Crystal; Symmetry; Theory; Remark; Result
KLi₂Ag₂NBr₂; R3̄m, #166; r2SCAN; -; hole effective mass (harmonic mean over directions) 1.356 m0
HfSnPtSe6; R3; vdW-DF3-opt2; -; hole effective mass (harmonic mean over directions) 0.411 m0
FrRuCl₄F₂; P1̄, #2; r2SCAN; "not the ground state; doubtful"; hole effective mass (harmonic mean over directions) 4.470 m0
La2C2P4ClF; Pm; vdW-DF2; -; hole effective mass (harmonic mean over directions) 0.390 m0
InGaAlP₃; Imm2, #44; PBEsol; -; "hole effective mass (harmonic mean over directions) 0.235 m0; Voigt–Reuss–Hill shear modulus 41.99 GPa; modulus of elasticity (Hill average) 107.0 GPa; Hill-averaged Poisson ratio 0.274; empirically predicted hardness HV 6.340 GPa"
FrCsRhF₅; Pmmm, #47; r2SCAN; doubtful; hole effective mass (harmonic mean over directions) 7.247 m0
ordered Ga₀.₂Al₀.₈P; I4̄, #82; r2SCAN; -; hole effective mass (harmonic mean over directions) 0.337 m0
NaVOCl4; C2; r²SCAN+D3(BJ); doubtful; hole effective mass (harmonic mean over directions) 2.820 m0
RbKAu₂SeS; Amm2, #38; PBEsol+SOC; -; hole effective mass (harmonic mean over directions) 0.820 m0
KAg₂AlF₆; Fm3̄m, #225; PBEsol; doubtful; hole effective mass (harmonic mean over directions) 5.082 m0
Sr₂P₂O₂S₃; C2/m, #12; r2SCAN; -; hole effective mass (harmonic mean over directions) 0.351 m0
VNO₂F₆; Cmmm, #65; LDA; doubtful; hole effective mass (harmonic mean over directions) 4.418 m0
MgCd3S2Se2; R3m; PBEsol; -; "hole effective mass (harmonic mean over directions) 0.283 m0; Voigt–Reuss–Hill shear modulus 16.33 GPa; modulus of elasticity (Hill average) 44.57 GPa; elastic modulus C11 81.90 GPa; elastic modulus C12 43.59 GPa"
In₃Al₃P₅Bi; Cm, #8; PBEsol+D3; -; hole effective mass (harmonic mean over directions) 0.190 m0
Cs2InCl5; I4mm; AM05; doubtful; hole effective mass (harmonic mean over directions) 3.308 m0
GaSiO₃; P3̄1m, #162; BEEF-vdW; -; "hole effective mass (harmonic mean over directions) 0.578 m0; Voigt–Reuss–Hill shear modulus 74.70 GPa; modulus of elasticity (Hill average) 190.1 GPa; elastic modulus C11 333.9 GPa; elastic modulus C12 93.06 GPa"